Simulation summary

- α-cristobalite SiO2(101) with 4.9 single silanols per nm², reaction O-Hf(OEt)3* → O-Hf(OH)(OEt)2* + CH2=CH2 (alkene elimination; following O-H* + Hf(OEt)4 → O-Hf(OEt)3* + EtOH; the grafted Hf is bonded to one O and one OH of the surface), 1.63 nm² cell: transition-state theory on HSE06-D3(BJ)//r2SCAN+rVV10 (remark: not checked against measurements) log10 k (s⁻¹) for barrier crossing starting from an intermediate, 100 °C -16.6, log10 k (s⁻¹) for barrier crossing starting from an intermediate, 200 °C -10.4, log10 k (s⁻¹) for barrier crossing starting from an intermediate, 300 °C -6.3, log10 k (s⁻¹) for barrier crossing starting from an intermediate, 400 °C -3.4
- H-terminated Si(001)-(2×1) with nonrebonded SB steps, reaction Si3H8(g) + H* → SiH3* + Si2H6(g) (exchange with a surface group; the molecule's Si atom gives one of its own H atoms to the leaving group, and takes the surface's) at a surface Si atom at a step's edge, A = 4.73 nm² per surface cell: transition-state theory on ωB97M-V//r2SCAN+rVV10 (remark: not checked against measurements) log10[k(800 °C)/s⁻¹], starting from the adsorbed state 4.8, log10[k(1000 °C)/s⁻¹], starting from the adsorbed state 6.0
- Si(001)-(2×1) with all other surface sites capped by H, reaction I* + H* → HI(g) (recombinative desorption) at the two atoms of one dimer (Ge-I and Ge-H), A = 2.36 nm² per surface cell: transition-state theory on RPBE//r2SCAN+rVV10 (remark: r2SCAN+rVV10 missed its lab check on barriers; a lower path may exist; a spin crossing wasn't calculated) lg(k/s⁻¹) at 400 °C -1.6, lg(k/s⁻¹) at 600 °C 2.0, lg(k/s⁻¹) at 800 °C 4.3, lg(k/s⁻¹) at 1000 °C 5.9